Computed values

formula & case & functional & remark & binding energy (positive if bound) relative to interstitial H 7.3 Å into the bixbyite In2O3 (Fermi level at the VBM of bixbyite In2O3) [eV] \\
\hline
N on O's site with added H near the interface of amorphous Al2O3 on bixbyite In2O3(001) & 7.2 Å into the bixbyite In2O3 from interface 1 & r²SCAN & one site in one model; includes a wider rearrangement of the stack; the passivant doesn't stay bonded at the defect; not checked against measurements & -0.60 \\